With GGA-PBEsol, we obtain for the (110) surface of BiAsSe (space group Pnma) (8.7 Å film) an IP of 4.55 eV.

Calculations on rubidium calcium chloride (101) (space group P4/mbm, No. 127) (8.7 Å thick film) with r²SCAN yield an IP of 7.32 eV.

With HSE, we obtain for Fe1 O6 Ru1 Sr1 (11-20) (space group P312, No. 149) (5.0 Å thick film) an IP of 7.05 eV.

Calculations on a sheet of MnC2O6 (space group R-3) (4 layers) with HISS yield an IP of 9.79 eV.

Calculations on Bi1 Cu1 S2 (100) (space group Fdd2, No. 43) (7.6 Å thick film) with HSE yield an IP of 4.97 eV.

Calculations on Ge1 Ni1 O3 (0001) (space group R-3, No. 148) (13.6 Å thick film) with vdW-DF-cx yield an IP of 4.96 eV.

Calculations on Au1 Cs1 Se3 (001) (space group C2/c, No. 15) (3.5 Å thick film) with HSE yield an IP of 5.33 eV.

With HSE12+SOC, we obtain for a sheet of Ca1 I1 Mg1 Sb1 (space group R-3m, No. 166) (2 monolayers) an IP of 5.49 eV.